crystal  symmetry  case  theory  theoretical widest gap in the density of states around EF [eV]  theoretical energy of the lowest unoccupied state relative to the highest occupied state [eV]  net spin magnetization integrated over the cell [μ_B]  highest spin moment of any atom [μ_B]  lab value
AgAlTe2  I-42d  Mo substituting for Ag, 1 in 8  hybrid DFT (HSE06)  1.154  1.154  5  3.610  undoped AgAlTe2 (chalcopyrite, I-42d): band gap = 2.27 eV (300 K)